{"formula": "GaSSeTl", "sg": "Fmmm, orthorhombic", "xc": "DFT-PBE", "formation energy from the elements [eV atom⁻¹]": -0.60}
{"formula": "Ca3P2O8", "sg": "R-3m", "xc": "MACE-MPA-0 (machine-learned potential)", "formation energy from the elements [eV atom⁻¹]": -3.03, "experimental value": "Ca3P2O8 (phase not stated): formation enthalpy = -4120.8 kJ/mol (single crystal, 298 K)"}
{"formula": "As2Ga5N2P", "sg": "Cm, monoclinic", "xc": "PBE+D3", "remark": "doubtful: it includes the strain energy of another functional's geometry", "formation energy from the elements [eV atom⁻¹]": -0.26}
{"formula": "CHf4N4Zr", "sg": "R3m, rhombohedral", "xc": "MACE-MPA-0 (machine-learned potential)", "formation energy from the elements [eV atom⁻¹]": -1.66}
{"formula": "PdPtTe2", "sg": "P21/m", "xc": "rev-vdW-DF2", "formation energy from the elements [eV atom⁻¹]": -0.21}
{"formula": "LuPt4Zr", "sg": "C2/m, monoclinic", "xc": "SevenNet-l3i5 (machine-learned potential)", "formation energy from the elements [eV atom⁻¹]": -1.08}
{"formula": "Fe2Co5", "sg": "C2/m", "xc": "DFT-PBE", "formation energy from the elements [eV atom⁻¹]": 0.02}
{"formula": "CoHfNiSi2", "sg": "I-4m2, tetragonal", "xc": "DFT-PBE", "remark": "doubtful: it includes the strain energy of another functional's geometry", "formation energy from the elements [eV atom⁻¹]": -0.70}
{"formula": "In2AlAsSb2", "sg": "Imm2", "xc": "DFT (LDA)", "formation energy from the elements [eV atom⁻¹]": -0.15}
{"formula": "Fe2Co2PdPtMnNi", "sg": "R3m", "xc": "MACE-MPA-0 (machine-learned potential)", "formation energy from the elements [eV atom⁻¹]": 0.03}
{"formula": "ordered Hf0.6Zr0.4S2", "sg": "C2/m, monoclinic", "xc": "PBE+D3(BJ)", "formation energy from the elements [eV atom⁻¹]": -1.68}
{"formula": "AuCuHf4", "sg": "C2/m, monoclinic", "xc": "PET-OMAD-S (machine-learned potential)", "formation energy from the elements [eV atom⁻¹]": -0.30}
{"formula": "Ge2MoSi2W", "sg": "Cmmm, orthorhombic", "xc": "PET-OMAD-S (machine-learned potential)", "formation energy from the elements [eV atom⁻¹]": -0.30}
{"formula": "As2F2NPSb4", "sg": "Cm, monoclinic", "xc": "DFT (r2SCAN)", "remark": "doubtful: it includes the strain energy of another functional's geometry", "formation energy from the elements [eV atom⁻¹]": -0.41}
{"formula": "Bi2GaSbTe6", "sg": "Cm, monoclinic", "xc": "r2SCAN+rVV10", "formation energy from the elements [eV atom⁻¹]": -0.20}
{"formula": "Ta5As4", "sg": "I4/m", "xc": "revPBE", "remark": "doubtful: it includes the strain energy of another functional's geometry", "formation energy from the elements [eV atom⁻¹]": -0.42}
{"formula": "Li2GeO3", "sg": "Cmc21", "xc": "DFT (r2SCAN)", "remark": "doubtful: it includes the strain energy of another functional's geometry", "formation energy from the elements [eV atom⁻¹]": -2.14}
{"formula": "zinc-blende GaAs", "sg": "F-43m", "xc": "DFT (LDA)", "remark": "doubtful: it includes the strain energy of another functional's geometry", "formation energy from the elements [eV atom⁻¹]": -0.32, "experimental value": "formation enthalpy = -17 kcal/mol (298 K)"}
{"formula": "shandite Ni3Pb2S2", "xc": "RPBE", "formation energy from the elements [eV atom⁻¹]": -0.24}
{"formula": "As3GaIn2", "sg": "P3m1, trigonal", "xc": "DFT (LDA)", "remark": "doubtful: it includes the strain energy of another functional's geometry", "formation energy from the elements [eV atom⁻¹]": -0.21}
{"formula": "GaLaO6Sc2", "sg": "R3, rhombohedral", "xc": "DFT (r2SCAN)", "formation energy from the elements [eV atom⁻¹]": -3.34}
{"formula": "Co2FeNi3", "sg": "C2/m, monoclinic", "xc": "DFT-PBEsol", "formation energy from the elements [eV atom⁻¹]": 0.00}
{"formula": "Al2NiRu", "sg": "P4/mmm, tetragonal", "xc": "DFT-PBE", "remark": "doubtful: it includes the strain energy of another functional's geometry", "formation energy from the elements [eV atom⁻¹]": -0.68}
{"formula": "Al3GaSe3Te", "sg": "Cm, monoclinic", "xc": "r2SCAN+rVV10", "remark": "doubtful: it includes the strain energy of another functional's geometry", "formation energy from the elements [eV atom⁻¹]": -0.69}
{"formula": "Al2GaInSb4", "sg": "I-42m, tetragonal", "xc": "DFT-PBE", "formation energy from the elements [eV atom⁻¹]": -0.15}
{"formula": "H3MnSn", "sg": "Cmcm, orthorhombic", "xc": "MACE-MPA-0 (machine-learned potential)", "remark": "doubtful: it includes the strain energy of another functional's geometry", "formation energy from the elements [eV atom⁻¹]": 0.17}
{"formula": "CPbSiSn", "sg": "Cm, monoclinic", "xc": "DFT (r2SCAN)", "formation energy from the elements [eV atom⁻¹]": 0.55}
{"formula": "Li2NbO6Ta", "sg": "R3, rhombohedral", "xc": "LAK", "remark": "doubtful: it includes the strain energy of another functional's geometry", "formation energy from the elements [eV atom⁻¹]": -2.91}
{"formula": "As2Ga3In3P3Sb", "sg": "Cm, monoclinic", "xc": "r2SCAN+D3(BJ)", "remark": "doubtful: it includes the strain energy of another functional's geometry", "formation energy from the elements [eV atom⁻¹]": -0.30}
{"formula": "Fe3Mn", "sg": "Cmmm, orthorhombic", "xc": "SevenNet-l3i5 (machine-learned potential)", "formation energy from the elements [eV atom⁻¹]": -0.03}
{"formula": "S6SeSn2TaTeV", "sg": "P3m1, trigonal", "xc": "PET-OMat-S (machine-learned potential)", "remark": "doubtful: it includes the strain energy of another functional's geometry", "formation energy from the elements [eV atom⁻¹]": -0.54}
{"formula": "N2OScTa", "sg": "Cmmm, orthorhombic", "xc": "DFT-PBE", "formation energy from the elements [eV atom⁻¹]": -1.90}